We ran LAK on r2SCAN geometries on an In atom (neighbours O at 2.08, 2.10, 2.13, 2.23 and 2.25 Å; nearest metal Ga at 3.21 Å; 2.32 Å from the defect) at an O vacancy (charge +1; the missing O was bonded to 3 In; nearest metals In at 1.8 Å, In at 2.3 Å, In at 2.4 Å, Ga at 2.9 Å and Ga at 3.5 Å) in a-InGaZnO4 cooled at a rate of 3 × 10¹² K/s (remark: not checked against measurements; a learned potential made the glass; it may ionize in a larger cell; the isotropic part lacks core polarization; this form is never the stable one in HSE06) and found that its isotropic ¹¹⁵In HFCC is 245 MHz, its ¹¹⁵In A-tensor principal value (smallest by absolute value) is 233 MHz, its ¹¹⁵In hyperfine interaction along the principal axis of second-strongest coupling is 237 MHz and its largest-magnitude eigenvalue of the In-115 hyperfine matrix is 267 MHz.